Calculated properties

Crystal	Space group	Method	Result
RuCo5Cu2	P-6m2	LDA	density of states within about 0.4 eV of the Fermi level 1.124 states/eV per atom; spin polarisation near the Fermi level -28.91 %; largest spin moment on one atom 1.543 μB
HfIrSn	F-43m	r2SCAN	lattice constant a 6.332 Å; density 12.81 g/cm³; mean distance to the nearest neighbour 2.742 Å; shortest distance between two atoms 2.742 Å